Computed values

Cl–H bond scission of HCl* to Cl* + H* over Ir(111); optB88-vdW//rev-vdW-DF2 (remark: the same calculation in rev-vdW-DF2 missed its lab check); activation energy from the adsorbed reactant: 0.03 eV; saddle-point energy with respect to the gaseous reactant: -0.24 eV
surface reaction NHNH_ads → NHN_ads + H_ads on single-crystal Pt(111); RPBE//rev-vdW-DF2; activation energy from the adsorbed reactant: 0.65 eV; saddle-point energy with respect to the gaseous reactant: 0.02 eV
the reaction H2* → 2 H* on Ru(0001) precovered with 1.3 cymene per nm², 1.59 nm² cell, cymene: p-cymene; rev-vdW-DF2 (remark: this method missed its lab check on clean surfaces' barriers; an adsorbed state may be short-lived; the top lies below the separated reactants or products); activation energy from the adsorbed reactant: -0.04 eV
formation of NH2* and an adsorbed hydrogen atom from NH3* on silicon-terminated C49-type TiSi2(021) (Miller indices for a < c < b); optB88-vdW//rev-vdW-DF2 (remark: the same calculation in rev-vdW-DF2 missed its lab check); activation energy from the adsorbed reactant: 0.64 eV; saddle-point energy with respect to the gaseous reactant: -0.11 eV
decomposition of adsorbed CCHCCHC to adsorbed CHCCHC and adsorbed atomic carbon on the Rh(111) surface; RPBE//rev-vdW-DF2; activation energy from the adsorbed reactant: 1.21 eV
AlHF(a) → AlH(a) + F(a) on the Al-terminated (110) face of Al3Ta; optB88-vdW//rev-vdW-DF2 (remark: the same calculation in rev-vdW-DF2 missed its lab check; the top lies below the separated reactants or products); activation energy from the adsorbed reactant: 0.60 eV
the reaction CHOH* → CH* + OH* on W(110); r2SCAN+rVV10//rev-vdW-DF2 (remark: the same calculation in rev-vdW-DF2 missed its lab check); activation energy from the adsorbed reactant: 0.05 eV
the reaction CH3NH2* → CH3NH* + H* on Al-terminated Al3Ti(110); RPBE//rev-vdW-DF2; activation energy from the adsorbed reactant: 1.35 eV; saddle-point energy with respect to the gaseous reactant: 0.77 eV
reaction Al(N(CH3)2)2* → Al(N(CH3)2)* + N(CH3)2* on Al-terminated RuAl(100); RPBE//rev-vdW-DF2; activation energy from the adsorbed reactant: 0.98 eV
the reaction SiCl4* → SiCl3* + Cl* on Co/Si-terminated CoSi2(110); rev-vdW-DF2 (remark: this method missed its lab check; the saddle is mainly another motion than the bond's breaking); activation energy from the adsorbed reactant: 0.47 eV; saddle-point energy with respect to the gaseous reactant: 0.05 eV
surface reaction HCHO_ads → CH2_ads + O_ads on single-crystal Co(0001); r2SCAN+rVV10//rev-vdW-DF2 (remark: the same calculation in rev-vdW-DF2 missed its lab check); activation energy from the adsorbed reactant: 0.71 eV; saddle-point energy with respect to the gaseous reactant: -0.63 eV
the reaction cyclo[CH2CHCHCHCHCH]* → C6H6* + H* on N/Ti-terminated TiN(100); RPBE//rev-vdW-DF2; activation energy from the adsorbed reactant: 0.53 eV
the reaction cyclo[C(CH2CH3)(Si)CHCHCHCH]* → (EtCp)* + Si* on Si-terminated NiSi2(111); RPBE//rev-vdW-DF2; activation energy from the adsorbed reactant: 0.72 eV
the reaction Al(CH3)Cl2* → Al(CH3)Cl* + Cl* on Al/Co-terminated CoAl(110); r2SCAN+rVV10//rev-vdW-DF2 (remark: the same calculation in rev-vdW-DF2 missed its lab check; the saddle is mainly another motion than the bond's breaking; the slab's lower magnetic state isn't used; the top lies below the separated reactants or products); activation energy from the adsorbed reactant: -0.03 eV; saddle-point energy with respect to the gaseous reactant: -1.92 eV
cleavage of Rh(C2H4)2* into Rh(C2H4)* and C2H4* on MnP-type RhSi(011) terminated by Si (axis convention b < a < c); rev-vdW-DF2 (remark: this method missed its lab check); activation energy from the adsorbed reactant: 0.91 eV
O2(a) → 2 O(a), CoSi(100), Co/Si termination; optB88-vdW//rev-vdW-DF2 (remark: the same calculation in rev-vdW-DF2 missed its lab check; it probably has a faster way to split); activation energy from the adsorbed reactant: 0.09 eV; saddle-point energy with respect to the gaseous reactant: -2.31 eV
splitting of adsorbed H2 into 2 adsorbed hydrogen atoms on the molybdenum (110) surface carrying 2.3 cyclopentadienyl groups per square nanometer, A = 1.75 nm²; r2SCAN+rVV10//rev-vdW-DF2 (remark: the same calculation in rev-vdW-DF2 missed its lab check on clean surfaces' barriers; an adsorbed state may be short-lived); activation energy from the adsorbed reactant: 0.01 eV
reaction Cu(dmap)2* → Cu(CH3N(CH3)CH2CH(CH2)O)(dmap)* + H* on Al-terminated θ-CuAl2(001) precovered with 1.1 dmap per nm², 1.83 nm² cell, dmap: 1-dimethylamino-2-propoxide; optB88-vdW//rev-vdW-DF2 (remark: the same calculation in rev-vdW-DF2 missed its lab check on clean surfaces' barriers; the surface itself rearranges); activation energy from the adsorbed reactant: 1.80 eV; saddle-point energy with respect to the gaseous reactant: -2.87 eV
the reaction Al(N(CH3)2)(C2H5)* → Al(C2H5)* + N(CH3)2* on Al/Sc-terminated Al3Sc(111); rev-vdW-DF2 (remark: this method missed its lab check; the saddle has no imaginary mode on a rigid slab); activation energy from the adsorbed reactant: 0.72 eV
*AlH(CH3)F → *Al(CH3)F + *H on the Al/Rh-terminated RhAl(110) facet; rev-vdW-DF2 (remark: this method missed its lab check); activation energy from the adsorbed reactant: 0.04 eV; saddle-point energy with respect to the gaseous reactant: -2.68 eV
the reaction Mo(HF)(NH)* → Mo(NH)* + HF* on Mo/N-terminated β-Mo2N(001); optB88-vdW//rev-vdW-DF2 (remark: the same calculation in rev-vdW-DF2 missed its lab check); activation energy from the adsorbed reactant: 0.35 eV
SiH3OCH(CH2N(CH3)2)(CH3)_ad → dmap_ad + SiH3_ad at the (100) surface of Ni2Si (δ phase, Ni-terminated, b < a < c), dmap: 1-dimethylamino-2-propoxide; r2SCAN+rVV10//rev-vdW-DF2 (remark: the same calculation in rev-vdW-DF2 missed its lab check; it probably has a faster way to split); activation energy from the adsorbed reactant: 1.53 eV; saddle-point energy with respect to the gaseous reactant: -2.00 eV
the reaction SiF3I* → SiF3* + I* on Mo/Si-terminated tetragonal MoSi2(110); r2SCAN+rVV10//rev-vdW-DF2 (remark: the same calculation in rev-vdW-DF2 missed its lab check; DFT didn't follow the whole path); activation energy from the adsorbed reactant: 0.18 eV; saddle-point energy with respect to the gaseous reactant: -0.65 eV
*CHCCCHCHC → *CCHCHCCC + *H on the Al/Ir-terminated IrAl(110) facet; rev-vdW-DF2 (remark: this method missed its lab check); activation energy from the adsorbed reactant: 0.90 eV